DFT results

formula & space group & case & method & remark & RPBE adsorption energy of CH3 [eV] \\
\hline
Ba3ZrTi2O9 (10-11) surface & P63/mmc, no. 194 & slab: large & RPBE & - & 0.30 \\
LiCu2O2 (010) surface & Pnma, no. 62 & - & RPBE & relaxed again to a volume 9% larger than its try's & 0.40 \\
ZrIr2In7 & I4/mmm & - & RPBE & - & 0.36 \\